Computed values

Crystal  System  Functional  Remark  Shortest Ir(adsorbate)–Ir(surface) bond length [Å]  d_min(C–Ir), adsorbate C to surface Ir [Å]  Largest Ir-C bond length inside the adsorbate [Å]  Adsorbate C–C bond length [Å]  Intra-adsorbate C–O bond length [Å]
IrCp(CO)2 adsorbed on Ir(111) precovered with 5.6 NH per nm²  A = 1.61 nm²  rev-vdW-DF2  the layer rearranges into a lower form than its reference; the layer has a lower arrangement that the search missed; the search may have missed a lower arrangement of the layer  2.69  1.95  2.35  1.43  1.20